Simulation summary

I [C2], neutral I vacancy (site 3 of 4), 24-atom cell, from the pure elements by r²SCAN+D3(BJ) → formation enthalpy 0.79 eV
Ti2Pt9Zn [P4/mmm, no. 123], neutral V_Pt defect (site 2 of 4), 24-atom supercell, elemental reference states by hybrid DFT (HSE06) (remark: doubtful: it includes the strain energy of another functional's geometry) → formation enthalpy 2.25 eV
La2Ir4RhGe3 [P-4m2, no. 115], neutral V_La defect, 30-atom supercell, elemental reference states by SCAN+rVV10 (remark: doubtful: it includes the strain energy of another functional's geometry) → formation enthalpy 5.72 eV
W4C3 [R-3m, no. 166], neutral C_i defect, C-rich environment, 28 atoms per supercell by MS-B86bl (remark: doubtful: it includes the strain energy of another functional's geometry) → formation enthalpy 0.45 eV
Ca4Bi6O13 [Amm2, no. 38], neutral Li_i defect, 46-atom supercell, elemental reference states by r²SCAN+D3(BJ) (remark: doubtful) → formation enthalpy -0.41 eV
ScMn4Al8 [I4/mmm, no. 139], neutral V_Al defect (14-fold site), 26-atom supercell, elemental reference states by DFT (r2SCAN) (remark: doubtful: the cells may be in different spin or electronic states, so their differences needn't come from the stated change) → formation enthalpy 0.91 eV
MgCrPd6 [P4/mmm], neutral Mg vacancy, 32-atom cell, from the pure elements by hybrid DFT (HSE06) (remark: doubtful: it includes the strain energy of another functional's geometry) → formation enthalpy 3.34 eV
K6MnTe4 [P63mc, no. 186], neutral V_Te defect (7-fold site), 44-atom supercell, elemental reference states by hybrid DFT (HSE06) (remark: doubtful: it includes the strain energy of another functional's geometry) → formation enthalpy 4.15 eV
HfPtSi2 [Pmn21], neutral Hf-on-Pt antisite, 32-atom cell, from the pure elements by LAK (remark: doubtful: it includes the strain energy of another functional's geometry) → formation enthalpy 1.36 eV
K2NaCrH6 [Fm-3m], neutral H vacancy, 30-atom cell, from the pure elements by DFT (r2SCAN) → formation enthalpy 0.98 eV
PbCdS2 [P1, no. 1], neutral V_Pb defect (site 3 of 3), 24-atom supercell, elemental reference states by DFT (PBEsol) → formation enthalpy 2.14 eV
NbCo6Al5 [Cmmm, no. 65], neutral Nb_Al defect (site 3 of 3), 36-atom supercell, elemental reference states by SOGGA (remark: doubtful: it includes the strain energy of another functional's geometry) → formation enthalpy 0.88 eV
LaPd4B [P6/mmm, no. 191], neutral V_Pd defect (6-fold site), 36-atom supercell, elemental reference states by hybrid DFT (HSE06) (remark: doubtful: it includes the strain energy of another functional's geometry) → formation enthalpy 1.77 eV
Ni2PO5 [Fddd, no. 70], neutral Ni_P defect, 32-atom supercell, elemental reference states by hybrid DFT (HSE06) (remark: doubtful: it includes the strain energy of another functional's geometry) → formation enthalpy 9.00 eV
HfZr4MoN6 [Pm, no. 6], neutral V_N defect (next to 1 Hf and 5 Zr), 24-atom supercell, elemental reference states by r²SCAN+SOC (remark: doubtful: it includes the strain energy of another functional's geometry) → formation enthalpy 3.57 eV
Rb2OsF6 [Fm-3m], neutral Os vacancy, 36-atom cell, from the pure elements by DFT (PBEsol) → formation enthalpy 4.27 eV